DFT results

AgCrS2 (silver chromium disulfide) in P6_3/mmc, no. 194 by r²SCAN → shortest Ag–S bond length 2.36 angstrom, shortest Cr–S bond length 2.40 angstrom
Ca4Ru in Ibam, no. 72 by r2SCAN+rVV10 → shortest Ca–Ru bond length 2.89 angstrom
Sc3RuC3 in Cmcm by r²SCAN → shortest Ru–C bond length 1.90 angstrom, shortest Sc–C bond length 2.21 angstrom
Fe5Ir4 in I4/mmm, no. 139 by r²SCAN → shortest Fe–Ir bond length 2.59 angstrom, smallest iron–iron separation d_min 2.62 angstrom
TiIr3Ga2 in P4/mmm by r²SCAN → shortest Ir–Ga bond length 2.61 angstrom, shortest Ti–Ir bond length 2.72 angstrom
Fr2Ga2SeS3 in P1 by r2SCAN+rVV10 → shortest Ga–S bond length 2.28 angstrom, shortest Ga–Se bond length 2.41 angstrom, shortest Fr–S bond length 3.65 angstrom
Rb3CdF6 in P2_1/c, no. 14 by r²SCAN → shortest Cd–F bond length 2.13 angstrom, shortest Rb–F bond length 2.68 angstrom
ScTaN2 in R3m, no. 160 by r²SCAN → shortest Sc–N bond length 2.16 angstrom, shortest Ta–N bond length 2.20 angstrom
L21 Co2FeSn by r²SCAN → shortest Co–Fe bond length 2.58 angstrom, shortest Co–Sn bond length 2.58 angstrom
Sr2CaGaO in P4/mmm, no. 123 by r2SCAN+rVV10 → shortest Ca–O bond length 2.31 angstrom, shortest Sr–O bond length 2.60 angstrom, shortest Sr–Ga bond length 3.47 angstrom
C20H15N3O in P-1, no. 2 by r2SCAN+rVV10 → shortest H–N bond length 1.02 angstrom, shortest C–H bond length 1.08 angstrom, shortest C–O bond length 1.23 angstrom, shortest C–N bond length 1.30 angstrom, smallest carbon–carbon separation d_min 1.38 angstrom
CaGaSb in Cmcm, no. 63 by r2SCAN+rVV10 → smallest gallium–gallium separation d_min 2.57 angstrom, shortest Ga–Sb bond length 2.76 angstrom, shortest Ca–Sb bond length 3.18 angstrom
Cs3NdNb2O8 in P-3m1, no. 164 by r²SCAN → shortest Nb–O bond length 1.79 angstrom, shortest Nd–O bond length 2.38 angstrom, shortest Cs–O bond length 2.84 angstrom
La2CuAl2 in C2/m, no. 12 by r²SCAN → shortest Cu–Al bond length 2.49 angstrom, shortest La–Cu bond length 3.16 angstrom, shortest La–Al bond length 3.18 angstrom
Sr2Ca6Mn8O21 in P1, no. 1 by r2SCAN+U → shortest Mn–O bond length 1.83 angstrom, shortest Ca–O bond length 2.24 angstrom, shortest Sr–O bond length 2.41 angstrom
PtCu2Au3 in C2/m by r²SCAN → shortest Pt–Cu bond length 2.57 angstrom, shortest Cu–Au bond length 2.69 angstrom